Simulation summary

At the LAK on r²SCAN geometries level, an O atom (bonded to 4 In; 2.90 Å from the defect) at an O vacancy holding two H (charge 0; as two H on metals; the missing O was bonded to 4 In; nearest metals In at 1.9 Å, In at 2.1 Å, In at 2.4 Å, In at 2.6 Å and In at 3.4 Å) in In-Zn-O in the amorphous phase (In:Zn at. ratio 2:1) (remark: such values missed their lab check; a learned potential made the glass) shows an electric quadrupole coupling constant C_Q of the O-17 nucleus of -2.66 MHz.
At the PBEsol on HSE06 geometries level, interstitial Ti in GaAs (gallium monoarsenide) (charge +2, spin 1, about C3v symmetry, nucleus: As with 4 Ga at 2.48 to 2.52 Å and 1 Ti at 2.87 Å, 2.87 Å from the atom with the most spin, mean of 3 alike) shows a ⁷⁵As NQCC of -24.3 MHz and a net unpaired spin inside the atomic Voronoi polyhedron of 0.067 electrons.
According to optB88-vdW on rev-vdW-DF2 geometries, an ordered monolayer of the silanetriol C18H40O3Si (O-H* + R-Si(OH)3 → O-Si(OH)2R* + H2O, R = octadecyl) on hydroxylated rutile SnO2(110), with 4.7 terminal OH and 4.7 bridging OH per nm² (2-molecule cell, 3.11 molecules/nm²) (remark: this kind of calculation missed its lab check; sensitive to the slab's thickness; such changes were mostly too negative; the silanes aren't cross-linked) has a work function shift relative to the uncoated surface, from the vacuum potential step in the absence of band bending of 0.34 eV.
At the r²SCAN + harmonic transition-state theory level, a Si dangling bond bonded to two Si atoms and one Ge atom near the interface of a HfO2/SiO2 gate stack on strained Si0.75Ge0.25(001), Si0.75Ge0.25 at the in-plane lattice constant of Si (0.4 Å into the Si0.75Ge0.25 from interface 1, the upper (001) face of Si0.75Ge0.25 against SiO2, total charge 0, reaction: Si-H + H2O → Si-OH + H2) (remark: one path at one site in one model; more than one step, with one saddle converged; only H's modes are counted; no tunnelling; not checked against measurements) shows a forward kinetic isotope effect, k_H/k_D, at 125 °C of 4.1 and a forward kinetic isotope effect, k_H/k_D, at 400 °C of 2.6.